Simulation summary

CaYB4 (space group #191)
functional: PET-OMat-S (machine-learned potential)
lowest optical phonon at the zone centre (negative if imaginary): 167.4 cm⁻¹

SnGe3Si6 (space group #160), under biaxial strain of +2.4% in the (0001) plane, other dimensions fixed
functional: r²SCAN
lowest optical phonon at the zone centre (negative if imaginary): 52.50 cm⁻¹

V5RhSi2 (space group #115)
functional: MACE-MPA-0 (machine-learned potential)
lowest optical phonon at the zone centre (negative if imaginary): 123.1 cm⁻¹

Nb2Co (space group #140)
functional: PBEsol
lowest optical phonon at the zone centre (negative if imaginary): 139.8 cm⁻¹

zinc(II) oxide (space group #156)
functional: CHGNet 0.3.0+D3(BJ) (machine-learned potential)
lowest optical phonon at the zone centre (negative if imaginary): 26.32 cm⁻¹

V4Co4SiGe3 (space group P-43m)
functional: PBEsol
lowest optical phonon at the zone centre (negative if imaginary): 150.2 cm⁻¹

rhombohedral Sb (space group R-3m), +1% biaxial strain in the (11-20) plane
functional: SevenNet-l3i5 (machine-learned potential)
lowest optical phonon at the zone centre (negative if imaginary): 94.64 cm⁻¹

NiAl5 (space group #12)
functional: EAM (force field)
lowest optical phonon at the zone centre (negative if imaginary): 126.5 cm⁻¹

Cs2AuAs (space group Cmcm), +1.5% biaxial strain in the (001) plane, other dimensions held
functional: r²SCAN
lowest optical phonon at the zone centre (negative if imaginary): 30.22 cm⁻¹

Hg8SeTe7 (space group #156)
functional: PBEsol
lowest optical phonon at the zone centre (negative if imaginary): 12.04 cm⁻¹

K2AlTlTe4 (space group #121)
functional: BEEF-vdW
lowest optical phonon at the zone centre (negative if imaginary): 41.07 cm⁻¹

MgPb2Sn2S5 (space group #44)
functional: r²SCAN
lowest optical phonon at the zone centre (negative if imaginary): -117.5 cm⁻¹

1T-HfS2 (space group P-3m1), at 8 GPa
functional: optB88-vdW
lowest optical phonon at the zone centre (negative if imaginary): 175.9 cm⁻¹

CsKPdCl4 (space group #47), under biaxial strain of +3% in the (001) plane, other dimensions fixed
functional: PBEsol
lowest optical phonon at the zone centre (negative if imaginary): 53.46 cm⁻¹
mean electronic relative permittivity: 2.649
long-wavelength refractive index (mean over directions): 1.627

LaPt3Al2 (space group P6/mmm)
functional: PET-OMAD-S (machine-learned potential)
lowest optical phonon at the zone centre (negative if imaginary): -36.71 cm⁻¹

Mg2Rh3In (space group #65), uniaxial [100] strain of -2.25%
functional: r²SCAN
lowest optical phonon at the zone centre (negative if imaginary): 90.14 cm⁻¹